compound, case, functional, remark, result
SiO2 on (110)-oriented Si0.75Ge0.25 strained to match the silicon lattice, Si atom (bonded to 4 O at 1.58 to 1.74 Å; 2.3 Å from the defect's centre; 2.4 Å into the amorphous SiO2 from the interface) at interstitial H (charge +1; 1.3 Å into the amorphous SiO2 from the interface) in a stack, DFT-HSE06, one small model of the interface, "silicon partial atomic charge (IAO scheme, ground state) 1.84 e"
planar-constrained hexagonal h-ZnO with 50% of the cations replaced by Mg, "in-plane lattice fixed to that of wurtzite (0001) at -3% biaxial strain, one Zn24Mg24O48 special quasirandom structure", HSE06 on r2SCAN+rVV10 geometries, not checked against measurements, energy relative to the wz film 383.6 meV per formula unit
amorphous InGaZnO4 with a low mass density of 5.24 g cm⁻³, "Ga atom (bonded to 4 O at 1.77 to 1.90 Å), quenched, defect-free, sample ID 2", DFT-r2SCAN, such values missed their lab check; a learned potential made the glass, ⁷¹Ga quadrupolar coupling constant C_Q -24.1 MHz; EFG asymmetry parameter η 0.39
elementary step SiCl2OCH(CH3)2* → CH3CH(CH3)O* + SiCl2* over the Si termination of C49-TiSi2(021) indexed with a < c < b, -, rev-vdW-DF2, this method missed its lab check, barrier height from the adsorbed reactant to the transition state 0.52 eV